{"formula": "Cd5Hg2Se7", "sg": "R3m", "xc": "r²SCAN", "V/N [A^3/atom]": 29}
{"formula": "VSnO2", "sg": "R-3m, no. 166", "xc": "BLYP", "net magnetic moment μ [μB/atom]": 0.5}
{"formula": "La2CoGa8", "sg": "P4/mmm, no. 123", "xc": "r²SCAN", "average DOS within approximately ±0.4 eV of the Fermi level [states/eV per atom]": 0.377}
{"formula": "PdCu15", "sg": "P-6m2, no. 187", "xc": "r²SCAN", "ΔEf [eV per atom]": 0.0}
{"formula": "La8In6AlTl", "sg": "Fmm2, no. 42", "xc": "PET-MAD-S 1.6 (machine-learned potential)", "G_VRH [GPa]": 21.39, "Hill-averaged Young's modulus [GPa]": 56.73, "Poisson's ratio (Voigt–Reuss–Hill average)": 0.326, "longitudinal sound velocity vl (polycrystalline) [km/s]": 3.517, "shear sound speed (polycrystalline) [km/s]": 1.786, "θD from the mean sound velocity [K]": 188.8}
{"formula": "RbHg2GaTe4", "sg": "I222, no. 23", "xc": "PET-OMAD-S+D3(BJ) (machine-learned potential)", "remark": "doubtful: it relaxed to a cell whose proportions differ from the given one's by over 8%", "V/N [A^3/atom]": 32}
{"formula": "Ru3RhCo6", "sg": "P3m1", "case": "+1.5% uniaxial strain along [1-100]", "xc": "HSE", "calculated electronic band gap [eV]": 0.0}
{"formula": "Ba2ZnBi2", "sg": "Ibam", "case": "+2.4% uniaxial strain along [010]", "xc": "rMS-RPBEl", "calculated minimum direct band gap [eV]": 0.474}
{"formula": "OsPt4Ni3", "sg": "I4/mmm, no. 139", "xc": "GGA-PBEsol", "shear sound speed (polycrystalline) [km/s]": 2.563, "θD from the mean sound velocity [K]": 361.0}
{"formula": "NbWS5", "sg": "P21/m", "xc": "GFN1-xTB (tight binding)", "average DOS within approximately ±0.4 eV of the Fermi level [states/eV per atom]": 0.317}
{"formula": "CaInZnSi2", "sg": "I-4m2, no. 119", "xc": "r²SCAN", "V/N [A^3/atom]": 21}
{"formula": "TlVBr6", "sg": "F-43m, no. 216", "xc": "GGA-PBEsol", "lowest zone-center optical phonon frequency (negative if imaginary) [cm^-1]": -35.63, "onset energy of strong light absorption (abs. coeff. 10/μm) [eV]": 0.769, "R at 589 nm [%]": 9.872, "optical constant k at λ = 589 nm": 0.210, "n at 193 nm": 1.239, "optical constant k at λ = 193 nm": 0.837}
{"formula": "Sc2In2P3F3", "sg": "C2, no. 5", "case": "ε_[010] = -3%, uniaxial", "xc": "GW (G₀W₀@PBE)", "calculated electronic band gap [eV]": 1.1}
{"formula": "Mg2CdHgTe4", "sg": "I-4, no. 82", "case": "biaxial ε∥ = -1.5%, (001) plane", "xc": "HSE", "calculated electronic band gap [eV]": 1.9}
{"formula": "CrTa4ZrB6", "sg": "P2/m", "xc": "HSE12s", "V/N [A^3/atom]": 12}
{"formula": "cubic perovskite thallium manganese trifluoride", "case": "ε_[001] = +2%, uniaxial", "xc": "B3PW91", "calculated electronic band gap [eV]": 4.4}
{"formula": "BaScTi2O6", "sg": "P4/mmm, no. 123", "xc": "GGA-PBEsol", "average DOS within approximately ±0.2 eV of the Fermi level [states/eV per atom]": 0.369, "spin polarization near the Fermi level [%]": 12.87, "maximum local spin moment [Bohr magnetons]": 0.130}
{"formula": "MoIrCo5Al", "sg": "Amm2, no. 38", "xc": "GGA-PBEsol", "ΔEf [eV per atom]": -0.2}
{"formula": "Pb3HgSSe3", "sg": "Pm, no. 6", "xc": "PET-OMAD-S (machine-learned potential)", "ΔEf [eV per atom]": -0.3}
{"formula": "Hf3S3Se2Te", "sg": "P3m1, no. 156", "xc": "r2SCAN+rVV10", "average DOS within approximately ±0.2 eV of the Fermi level [states/eV per atom]": 0.161}
{"formula": "CdPb3S2SeTe", "sg": "I4mm, no. 107", "xc": "r²SCAN", "ΔEf [eV per atom]": -0.6}
{"formula": "Ti2ZrRuN4", "sg": "P-6m2, no. 187", "case": "P = 3 GPa", "xc": "r2SCAN+SOC", "V/N [A^3/atom]": 10}
{"formula": "KScIn2Br6", "sg": "R3, no. 146", "case": "P = 1.5 GPa", "xc": "GW (G₀W₀@PBEsol)", "calculated minimum direct band gap [eV]": 4.554}
{"formula": "CsNa2As", "sg": "R-3m, no. 166", "xc": "HSE", "calculated electronic band gap [eV]": 0.6}